First-principles data

Formula	Space group	Case	Method	Formation energy per atom [eV per atom]	expt.
gallium aluminum oxide GaAlO3	R3c, No. 161	-	PBE	-2.38	-
sodium chromium oxide NaCr2O4	Fd-3m, No. 227	-	r²SCAN	-2.19	-
cesium mercury aluminum fluoride CsHg2AlF6	P4_2/mmc, No. 131	-	r²SCAN	-2.70	-
nickel gold antimonide Ni3AuSb8	R-3, No. 148	-	r²SCAN	-0.14	-
strontium uranium germanide Sr7UGe8	Cmm2, No. 35	-	PBE	-0.50	-
Mn2FeSbO6	R3, No. 146	-	PBE	-1.36	-
hafnium molybdenum silicide HfMo4Si3	I4/mcm, No. 140	-	PBE	-0.34	-
LiInS2	Cm	-	r2SCANh	-1.14	-
lanthanum ruthenium iodide La6Ru3I2	P-3m1, No. 164	-	PBEsol	-0.57	-
NaBaCaNbO5	P4/nmm	-	r²SCAN	-2.90	-
Li2ZrS3	P21/m	-	PBE	-1.50	-
Na-In compound NaIn2	Fd-3m, No. 227	-	r²SCAN	-0.16	-
NiCr2O4	Fd-3m	-	r²SCAN	-2.04	formation enthalpy -1375.7 kJ/mol (cubic, 298 K)
Na-Tl-Bi compound NaTl2Bi	F-43m, No. 216	-	r²SCAN	-0.18	-
AgVP2Se6	C2, No. 5	-	PBE	-0.27	-
Lu4RhCd	F-43m	-	r²SCAN	-0.52	-
Sc2NiB6	P4/mbm	no spin	PBE	-0.61	-
sodium platinum hydride Na2PtH4	I4/mmm, No. 139	-	r2SCANh	-0.48	-
2H-LiNbS2	-	-	r²SCAN	-1.50	-
rhenium(VI) oxide (ReO3)	P6_322, No. 182	-	PBE	-1.56	ReO3 (Pm-3m): formation enthalpy -605 kJ/mol, or -1.568 eV/atom (298 K)
cesium sodium praseodymium iodide Cs2NaPrI6	Fm-3m, No. 225	-	r2SCAN+rVV10	-1.68	-
CsPbBr2Cl	P4/mmm, No. 123	-	r2SCAN+rVV10	-1.57	-
strontium uranium vanadium oxide SrUV2O6	Pmn2_1, No. 31	-	r²SCAN	-3.07	-
tantalum tungsten osmium silicide Ta2WOs3Si3	Ima2, No. 46	-	PBE	-0.38	-